{"formula": "Mo-Co-Ni compound Mo₂CoNi", "sg": "I4/mmm, no. 139", "xc": "PBEsol", "electronic density of states near the Fermi level (within about 0.2 eV) [states/eV per atom]": 0.844, "average electron speed at the Fermi level [10⁵ m/s]": 3.763, "spin polarization near the Fermi level [%]": 16.25, "Hill shear modulus [GPa]": 119.6, "Hill Young's modulus EH [GPa]": 312.3, "second-order elastic constant C11 [GPa]": 347.3}
{"formula": "Ir-Zn compound Ir₄Zn₅", "case": "thin (110)-oriented layer, ~11 Å slab cut parallel to {100} of the cubic parent structure, with Ga occupying the outermost Zn sites", "xc": "r2SCAN", "electronic density of states near the Fermi level (within about 0.2 eV) [states/eV per atom]": 0.624}
{"formula": "Rh-Sn compound Rh₃Sn", "sg": "I4/mmm, no. 139", "case": "(1 0 0) surface plane, film 5.9 angstroms in thickness", "xc": "PBEsol", "electronic density of states near the Fermi level (within about 0.2 eV) [states/eV per atom]": 1.071}
{"formula": "Ni-Sn compound Ni₂Sn₃", "case": "thin (0001)-oriented layer, roughly 12 angstroms thick", "xc": "HSE12s", "remark": "doubtful", "electronic density of states near the Fermi level (within about 0.2 eV) [states/eV per atom]": 0.378}